DFT results

C1 Ge1 Si3 in R3m, cobalt-for-silicon substitution (Co$_{\mathrm{Si}}$) (site 3 of 6), substituted fraction x = 1/18 | HSEsol | DOS within ~0.4 eV of E$_{F}$: 0.112 states/eV per atom